First-principles data

Q: What does rev-vdW-DF2 give for the transition-state structure for N diffusing into the Rh(100) slab (the most weakly bound atom of an adsorbed layer of 5.2 N atoms/nm² (3 per cell), with the others left on the surface, between its most stable site on the surface and that up to 2.15 Å deep)?
A: The height of N above the clean surface's top atoms is -0.30 Å, the distance from N to the nearest Rh is 1.82 Å, the distance from N to the nearest other N of the layer is 3.73 Å and the Bader charge of N is -0.77 e.